{"compound": "monoclinic Ag3Co2Cu", "space_group": "P2/m, monoclinic", "system": "under an applied pressure of 4.5 GPa", "method": "GGA-PBE", "DOS near E_F (about ±0.2 eV) [states/eV per atom]": 0.879, "spin polarization around the Fermi energy [%]": -66.16, "largest on-site spin moment [μB]": 1.707}